First-principles data

Task: estimate the r²SCAN on r²SCAN+rVV10 geometries result for an N atom (in C8H19N2Ta; bonded to 2 C and Ta) of the adsorbed product of the step O-H* + O-Ta(NtBu)(NEt2)2* → (O)2Ta(NtBu)(NEt2)* + HNEt2 (earlier: Ta(NtBu)(NEt2)3 binds at O-H and loses NEt2 as HNEt2) on amorphous Ta2O5 with a surface OH density of 4.7 nm⁻² (coverage 0.79 × 10¹⁴ cm⁻²) (remark: one small patch, and a learned potential made the glass; the surface is metastable, as it has a lower form; the product may have lower forms).
Answer: ground-state Bader charge of N -1.25 e, Bader charge on core-ionised N, counting the hole's positive charge -1.17 e and adsorbate Bader electron gain in the core-hole state (overstates charge transfer) 0.21

Q: What does LAK on r²SCAN geometries give for Pb-doped ZnO (P63mc, 6.25% of Zn sites substituted, 2.6×10²¹ cm⁻³) (neutral dopants arranged periodically, fixed undoped r2SCAN cell, without spin-orbit interaction) (remark: not checked against measurements)?
A: The CB velocity ratio (doped/undoped, corrected for zone folding, at the EF expected for 1 e⁻ per dopant) is 0.88, the spectral weight retained by the unfolded CB at the energy that one electron per dopant would fill it to is 62 %, the Pb contribution to the conduction band at the energy reached by filling it with one electron per dopant is 9.5 % and the CB weight on replaced host atom (undoped, at EF for n = N_dopant) is 2.7 %.